* RbKPbF6 (P-31c): r2SCAN unsigned quadrupole coupling constant (QCC) of K 2.60 MHz, K NQR frequency ν_NQR (highest line) 1.30 MHz, electric field gradient V_zz at Pb 7.01 ×10²¹ V/m², EFG asymmetry parameter η at the Pb site 0.00, electric field gradient V_zz at F 13.1 ×10²¹ V/m², EFG asymmetry parameter η at the F site 0.05
* Ca5Ga2Bi (#140): r2SCAN saturation magnetic polarisation J_s 0.091 T, DOS spin polarization at E_F -4 %
* BaZnF6 (#166): r2SCAN average partial charge on barium by Bader partitioning 1.79 e, average partial charge on zinc by Bader partitioning 1.83 e, average partial charge on fluorine by Bader partitioning -0.60 e
* ScZrGa (P63/mmc): r2SCAN slope of ln(magnetic moment) vs. ln(volume) 1.52, hydrostatic bulk modulus 90.2 GPa
* Ca4AcO(BO3)3 (#8): r²SCAN with spin–orbit coupling bandgap (r2SCAN, SOC included) 4.74 eV
* Mg6Ga10Al (#162): r2SCAN volume-specific absorption cross-section σ_abs/V of a small sphere in H₂O (400–700 nm) 5.1 μm²/μm³, volume-specific absorption cross-section σ_abs/V of a small sphere in H₂O (700–1350 nm) 1.3 μm²/μm³
* Bi2NiInO6 (#7): r²SCAN+U energy above the convex hull 81 meV per atom, crystal density 8.92 g/cc, heat of formation with spin-orbit effects included -1.266 eV per atom
* TiCrB4 (#191): r2SCAN Ti atomic magnetic moment μ(Ti) -0.08 Bohr magnetons, Cr atomic magnetic moment μ(Cr) 2.05 Bohr magnetons
* Y2RhGeSi (#12): r2SCAN lightness in the CIE L*a*b* color space 72, a* 2, CIELAB b* 0.00, chroma C* 2
* Ca2YCu4Ge4 (#71): r2SCAN reflectance at a wavelength of 450 nm 40 %, reflectance at a wavelength of 550 nm 41 %, reflectance at a wavelength of 633 nm 43 %, reflectance at a wavelength of 650 nm 44 %
* C2H6N2S (P-1): HSE06 theoretical E_gap 4.95 eV
* LiTaSe3 (#5): r²SCAN shifted to the HSE06 gap theoretical onset energy in excess of the band gap E_g 0.19 eV, photon energy hν at the 10 per micron onset of direct absorption 1.43 eV, linear absorption coefficient (direct transitions, 589 nm) 21 per μm, ideal solar cell efficiency η (thickness L = 0.5 μm, direct absorption) 27.3 %
* CdI2-type HfTe2: r²SCAN+rVV10 reflectance at a wavelength of 450 nm 23 %, reflectance at a wavelength of 550 nm 46 %, reflectance at a wavelength of 633 nm 54 %, reflectance at a wavelength of 650 nm 54 %
* Y3Pt4Al4 (#71): r2SCAN DOS at the Fermi level 0.59 per eV per atom
* CdSn2Br6 (#166): r²SCAN+rVV10 shifted to the HSE06 gap photon energy hν at the 1 per micron onset of direct absorption 2.90 eV, theoretical onset energy in excess of the band gap E_g 0.12 eV, photon energy hν at the 10 per micron onset of direct absorption 3.57 eV, linear absorption coefficient (direct transitions, 589 nm) 0.00 per μm, ideal solar cell efficiency η (thickness L = 0.5 μm, direct absorption) 5.3 %
* Rb2BiNpS4 (#10): r²SCAN+rVV10 valence-band separation E_v1 − E_v2 within the VBM spin channel 0.03 eV
* RbNa3Ca4Br12 (#204): r²SCAN+rVV10 electric field gradient V_zz at Rb 0.00 ×10²¹ V/m², electric field gradient V_zz at Na 1.50 ×10²¹ V/m², EFG asymmetry parameter η at the Na site 0.13, unsigned quadrupole coupling constant (QCC) of Na 3.76 MHz, Na NQR frequency ν_NQR (highest line) 1.89 MHz, electric field gradient V_zz at Ca 0.008 ×10²¹ V/m²
* LaPd2Sb (#166): r2SCAN interband contribution to ε_2 at 0.5 eV 8.7, interband contribution to ε_2 at 0.75 eV 25, interband contribution to ε_2 at 1 eV 33, interband contribution to ε_2 at 1.25 eV 20, interband contribution to ε_2 at 1.5 eV 19, interband contribution to ε_2 at 2 eV 7.7
* K3CePa3Se8 (#166): r²SCAN+rVV10 d_NN(Pa–Se) 2.90 Å, d_NN(Ce–Se) 2.97 Å, d_NN(K–Se) 3.27 Å
* Ce2IrPdGe4 (#38): r2SCAN occupation n_5d per Ce atom 2.2, cerium 5d band centre (filled states only, Fermi level at zero) -2.51 eV, occupation n_4f per Ce atom 1.1, cerium 4f band centre (filled states only, Fermi level at zero) -0.39 eV, occupation n_5d per Ir atom 8.0, iridium 5d band centre (filled states only, Fermi level at zero) -3.07 eV
* PrSbO4 (#14): r2SCAN stiffness matrix element C11 209 GPa, stiffness matrix element C12 97.6 GPa, stiffness matrix element C13 88.0 GPa, stiffness matrix element C22 298 GPa, stiffness matrix element C23 127 GPa, stiffness matrix element C33 291 GPa
* PbYF7 (P21): r2SCAN occupation n_6s per Pb atom 0.8, occupied Pb 6s band centre relative to the VBM -6.26 eV, occupation n_6p per Pb atom 0.6, occupied Pb 6p band centre relative to the VBM -3.09 eV, occupation n_4d per Y atom 0.9, occupied Y 4d band centre relative to the VBM -2.20 eV
* CaHBr (Cmcm): r²SCAN+rVV10 enthalpy of formation -1.53 eV per atom
* CaNpF6 (#225): r²SCAN+U electric field gradient V_zz at Ca 0.00 ×10²¹ V/m², electric field gradient V_zz at Np 0.00 ×10²¹ V/m², electric field gradient V_zz at F 4.61 ×10²¹ V/m², EFG asymmetry parameter η at the F site 0.00
* TlPmCdCl6 (#163): r²SCAN+rVV10 electron density-of-states effective mass 0.86 mₑ, effective density of states for electrons at T = 300 K 2e+19 cm^-3, energy separation to the next conduction band 0.07 eV, m_h* 1.4 mₑ, DOS effective mass m*_DOS (holes) 2.1 mₑ, hole effective density of states (Nv) at 300 K 7.6e+19 cm^-3
* Na2YMoF8 (#10): r²SCAN+U shifted to the HSE06 gap refractive index extrapolated to infinite wavelength 1.54, ion-clamped dielectric constant 2.38, refractive index at 589 nm 1.56, static electronic birefringence 0.053, 589 nm birefringence 0.057, ν_d 57
* Ca3Ir2Zn9 (Immm): r2SCAN Drude plasma frequency 3.77 eV, rms electron group velocity at E_F 4.76 ×10⁵ m/s, resistivity–mean free path product (ρλ) 17.9 ×10⁻¹⁶ Ω m², minimum plasma frequency 2.75 eV, Drude plasma energy (maximum over directions) 4.89 eV, resistivity × MFP along the best axis 11.3 ×10⁻¹⁶ Ω m²
* C6H17NO2P2 (P-1): r²SCAN+rVV10 stiffness matrix element C24 -0.1 GPa, stiffness matrix element C25 -2.6 GPa, stiffness matrix element C26 1.8 GPa, stiffness matrix element C34 -3.6 GPa, stiffness matrix element C35 2.5 GPa, stiffness matrix element C36 -1.8 GPa
* Pd5ZnAl6 (#10): r2SCAN interband contribution to ε_2 at 0.5 eV 60, interband contribution to ε_2 at 0.75 eV 27, interband contribution to ε_2 at 1 eV 13, interband contribution to ε_2 at 1.25 eV 7.7, interband contribution to ε_2 at 1.5 eV 5.6, interband contribution to ε_2 at 2 eV 11
* Co5AuS8 (#216): r2SCAN optical dielectric constant (real part, 633 nm) 10, imaginary relative permittivity (2nk) at 633 nm 15
* Nb4B3C2 (#63): r2SCAN Nb-4d N(E_F) per eV per Nb atom 0.33, B-2p N(E_F) per eV per B atom 0.042, C-2p N(E_F) per eV per C atom 0.065
* NaCuAlF6 (#163): HSE06 theoretical smallest direct gap 4.47 eV